cubic In2O3, C_O–W_In, charge +1, on the In site with 6 O at 2.13 to 2.23 Å by r²SCAN (remark: such values missed their lab check, which had only other elements) => initial-state In 3d binding-energy shift from the perfect crystal (one atom 2.7 Å from the defect's centre) 0.46 eV, initial-state In 3d binding-energy shift from the perfect crystal (one atom 2.9 Å from the defect's centre) 0.29 eV, initial-state In 3d binding-energy shift from the perfect crystal (one atom 3.0 Å from the defect's centre) 0.19 eV, initial-state In 3d binding-energy shift from the perfect crystal (one atom 3.7 Å from the defect's centre) 0.50 eV, initial-state In 3d binding-energy shift from the perfect crystal (one atom 3.9 Å from the defect's centre) 0.48 eV, initial-state In 3d binding-energy shift from the perfect crystal (one atom 4.3 Å from the defect's centre) 0.47 eV
wurtzite AlN in P63mc, C on N's site next to Mg on Al's site, charge +1, spin 1/2, about C1 symmetry, nucleus: C with 1 N at 1.59 Å, 3 Al at 1.93 to 2.25 Å and 1 Mg at 2.37 Å, part of the defect and with the most spin by PBEsol on HSE06 geometries (remark: this charge is never the stable one) => isotropic ¹³C hyperfine coupling a 49.5 MHz, axial ¹³C hyperfine coupling b (A∥ = a + 2b) 55.2 MHz, net spin on the atom (in its Voronoi cell) 0.598 electrons
amorphous In-Ga mixed oxide with a molar In-to-Ga ratio of 2:1, In atom (bonded to 5 O at 2.07 to 2.19 Å), defect-free, quenched sample 6 by LAK on r2SCAN geometries (remark: such values missed their lab check, which had only other elements; a learned potential made the glass) => quadrupole coupling C_Q of ¹¹⁵In -202 MHz
amorphous-phase HfAl2O5, reaction Al-O + H2 → Al-H + H-O of one molecule with one Al-O bond, at one 1.79 Å bond picked as typical, with the attacked Al bonded to 4 O, and the leaving O to 2 Al and 2 Hf at angles of 107°, 109° and 110° to the bond by transition-state theory on r2SCAN+rVV10 (remark: not checked against measurements; a learned potential made the glass; other bonds change too; the attacked bond doesn't fully break; no tunnelling or back reaction) => log10 of the prefactor in s⁻¹ (including the zero-point term, 25 °C) 13.9, log10 of the prefactor in s⁻¹ (including the zero-point term, 400 °C) 13.5, log10 of the prefactor in s⁻¹ (including the zero-point term, 900 °C) 13.3
hydroxylated monoclinic HfO2(-111), with 2.3 terminal OH and 2.3 bridging OH per nm², surface Hf atom (bonded to 6 O, and to O of the adsorbate; 1.5 Å below the adsorbate-free surface's top heavy atom) beside the adsorbed product of the step O-MoCl4* + H2O → O-MoCl3(OH)* + HCl (earlier: MoCl5 binds at O-H and loses Cl as HCl), coverage 0.76 per nm² by r2SCAN on r2SCAN+rVV10 geometries (remark: the product may have lower forms) => Bader charge of Hf (ground state) 2.67 e, Bader charge of Hf (with the core hole, counting its charge) 2.82 e
bare 4H-SiC(11-20), surface Si atom (bonded to 3 C, and to O of the adsorbate; 0.1 Å below the adsorbate-free surface's top heavy atom) beside intact adsorbed MeOH, coverage 0.93 per nm² by r2SCAN on r2SCAN+rVV10 geometries (remark: at best metastable, as a reacted form is lower) => Bader charge of Si (ground state) 2.84 e, Bader charge of Si (with the core hole, counting its charge) 2.11 e
CH3CH2I* → CH3CHI* + H* on Cp-precovered Mo(110) (2.3 Cp/nm²), 1.75 nm² cell by harmonic transition-state theory on r2SCAN+rVV10//rev-vdW-DF2 (remark: the same calculation in rev-vdW-DF2 missed its lab check on clean surfaces' barriers; only an estimate, as no saddle converged; may be too fast, as any rise to the separated fragments isn't counted; a reactant or product has no intact minimum; further bonds break past the saddle) => log10 of the forward rate constant in s⁻¹ (200 °C) 11.4, log10 of the forward rate constant in s⁻¹ (300 °C) 11.5, log10 of the forward rate constant in s⁻¹ (400 °C) 11.6
cubic diamond (C), Ag_C center, charge -2, spin 1/2, about Cs symmetry, nucleus: C with 4 C at 1.52 to 1.55 Å, 2.31 Å from the atom with the most spin by r2SCAN on HSE06 geometries => net spin on the atom (in its Voronoi cell) 0.026 electrons
HBr adsorbed on Si-terminated Mo3Si(110) precovered with 7.4 Br per nm², 1.35 nm² cell by optB88-vdW//rev-vdW-DF2 (remark: the same calculation in rev-vdW-DF2 missed its lab check on clean surfaces; an adsorbed state may be short-lived; it binds differently on the clean surface) => change in adsorption energy from the clean surface (positive if weaker) 0.08 eV
HfZrO4 in Pc, Al_Zr–Ti_Hf, polar orthorhombic phase, Hf and Zr in alternate (001) planes, charge -2, spin 1/2, about C1 symmetry, nucleus: Zr with 7 O at 2.05 to 2.23 Å, 3.4 Å from the atom with the most spin by DD-PBE0 on HSE06 geometries (remark: not checked against measurements) => quadrupole coupling eQVzz/h of ⁹¹Zr -17.6 MHz
V_O defect in amorphous In-Ga-Zn oxide, In/Ga/Zn = 2/3/1, mean over sites by DD-PBE0 + transition-state theory with r2SCAN prefactors (remark: a learned potential made the glass; not checked against measurements; leaves out hops that are too fast for the theory, which lowers the mean) => log10 of the lowest-barrier hop's rate per second (charge +2, the vacancy moves, at 400 °C) 7.7
VN in P-6m2, migration of the rhenium interstitial by r²SCAN => Bader charge of Re (at the transition state) 0.72 e, magnetic moment of Re (at the transition state) 0 μB, relaxation volume (at the transition state) 25.3 Å³, shortest Re-N distance (at the transition state) 1.84 Å, shortest Re-V distance (at the transition state) 2.10 Å
reaction PtF6(g) + 3 H2O(g) → Pt(s) + 3/2 O2(g) + 6 HF(g) by RPBE//rev-vdW-DF2 (remark: this method missed its lab check, putting depositions too far uphill) => electronic reaction energy -1.49 eV, reaction free energy with each gas at 1 bar (200 °C) -3.93 eV, reaction free energy with each gas at 1 bar (300 °C) -4.40 eV, reaction free energy with each gas at 1 bar (400 °C) -4.87 eV
bare NiSi(010), in the setting Pnma, whose b is the shortest axis, O atom (bonded to C, and to Si of the surface) of intact adsorbed dicobalt hexacarbonyl tert-butylacetylene, coverage 0.44 per nm² by RPBE ΔSCF on r2SCAN+rVV10 geometries (remark: not checked against measurements; the thin slab distorts; the surface is metastable, as it has a lower form; partly dissociated, with a bond stretched by over 18%; a bond of the surface opens) => core-level O 1s binding-energy shift (relative to O bonded to C in gaseous CCTBA, after adding the adsorbate-free surface's work function) -2.46 eV
tetragonal SrTiO3 in I4/mcm, Pt_Ti center, charge -1, spin 1/2, about C1 symmetry, nucleus: Ti with 6 O at 1.81 to 2.06 Å, 3.94 Å from the atom with the most spin by PBEsol on HSE06 geometries (remark: not checked against measurements; some of the distortion may be the host's own) => quadrupole coupling eQVzz/h of ⁴⁷Ti -30.1 MHz
Sr-doped InGaZnO4 (R3m, 6.25% of Zn sites, 7.7×10²⁰ cm⁻³), crystal with Ga and Zn in separate layers, periodic array of neutral dopants, at the undoped r2SCAN lattice, site symmetry m, no spin-orbit coupling by LAK on r2SCAN geometries (remark: not checked against measurements) => band velocity relative to the undoped band's (corrected for the array's band folding, conduction band, at the level that one electron per dopant would reach) 0.99, spectral weight kept by the unfolded band (conduction band, at the level that one electron per dopant would reach) 98 %, share of the band on Sr (conduction band, at the level that one electron per dopant would reach) 0.2 %, share of the band on the replaced atom before doping (conduction band, at the level that one electron per dopant would reach) 0.5 %
TaSi2 in P6222, free-standing 1.13 nm thick (10-11) film, 29 atomic layers, both faces Si-terminated and cut 0.67 Å above the next Si layer, 300 K, current along [1-210], by projection on atomic spheres by r²SCAN => share of the ballistic conductance (layer 25 from the top, Ta) 9.2 %, share of the ballistic conductance (layer 26 from the top, Si) 1.8 %, share of the ballistic conductance (layer 27 from the top, Si) 2.5 %, share of the ballistic conductance (layer 28 from the top, Si) 4.2 %, share of the ballistic conductance (layer 29 from the top, Si) 1.6 %
adsorbate-free Ni(111) surface, ordered monolayer of the phosphonic acid C11H23O3P (R-PO(OH)2 → RPO3H* + ½ H2, R = undec-10-enyl), 3.21 molecules per nm², 1 per cell by optB88-vdW on rev-vdW-DF2 geometries (remark: not checked against measurements; uncertain by about 0.2 μB) => change in the ferromagnetic slab's spin moment on coating 0.3 μB per molecule
ligand exchange reaction [Pt(C3H4N2)(H2O)3]²⁺ + C3H4N2 → [Pt(C3H4N2)2(H2O)2]²⁺ + H2O in water, ligand, in any protonation state: imidazole by r2SCAN-D4/SMD//B3LYP-D4 with 12 explicit outer waters (remark: the same calculation in ωB97M-V/SMD missed its lab check; the method's mean absolute error on like measurements is 2.9 log units) => log10 of the binding constant at 25 °C 13.6
missing indium atom near the interface of In0.5Ga0.5As coherently grown on InP(001), 6.7 Å into the InP from interface 1, at a site bonded to 4 P by r²SCAN (remark: one site in one model; shallow levels aren't counted; the defect moves or rebonds away from this site) => stable charge across the gap of In0.5Ga0.5As 1 e
zinc-blende GaAs in F-43m, Pt on Ga's site, in its lowest form at each charge by HSE (remark: the spin is unsure) => relaxation volume (charge -1, Fermi level at the valence band top) -0.6 Å³, relaxation volume (charge -1, Fermi level at the conduction band bottom) -19.3 Å³, slope of the formation energy with tensile biaxial strain in the (001) plane (charge -1, Fermi level at the valence band top, minimum over orientations) -36 meV/%, slope of the formation energy with tensile biaxial strain in the (001) plane (charge -1, Fermi level at the valence band top, maximum over orientations) 22 meV/%, slope of the formation energy with tensile strain under uniaxial stress along [110] (charge -1, Fermi level at the valence band top, minimum over orientations) -57 meV/%, slope of the formation energy with tensile strain under uniaxial stress along [110] (charge -1, Fermi level at the valence band top, maximum over orientations) 21 meV/%
SnF4(001) surface, reaction Sn* + THF(g) → Sn(THF)* at a top Sn atom (originally bonded to 6 F), 1.65 nm² cell by rev-vdW-DF2//r2SCAN+rVV10 (remark: not checked against measurements) => reaction energy of the ligand's uptake -1.48 eV
monoclinic ZrO2 in P21/c, Os on Zr's site, charge -3, spin 1/2, about C1 symmetry, nucleus: Os with 4 O at 1.97 to 2.09 Å and 1 Zr at 2.64 Å, part of the defect and with the most spin by HSE (remark: transition-metal guests' couplings missed their lab check; this charge is never the stable one; the orbital term is left out, and may be large; the isotropic part lacks core polarization; in a test radical the isotropic part was over 25% off the all-electron value) => axial ¹⁸⁹Os hyperfine coupling b (A∥ = a + 2b) -73.7 MHz
amorphous In-Ga-Zn oxide (In:Ga:Zn = 1:2:1), O atom (bonded to 1 In and 2 Ga at 1.80 to 2.35 Å), defect-free, quenched sample 5 by r2SCAN with semicore states (remark: such values missed their lab check; a learned potential made the glass) => quadrupole coupling C_Q of ¹⁷O 5.81 MHz